Computed values

We ran HSE06 (relaxed in HSE06) on Cl on O's site in amorphous InGaZnO4 (cooled at 270 K/ps) (mean over sites) (remark: a learned potential made the glass; not checked against measurements; the sites that gave a value needn't be typical) and found that its incorporation energy of ½Cl2 into the O vacancy (initial charge 0, final charge +1, Fermi energy at the CBM, negative if exothermic) is -1.69 eV and its incorporation energy of ½Cl2 into the O vacancy (initial charge +2, final charge +1, Fermi energy at the CBM, negative if exothermic) is -1.96 eV.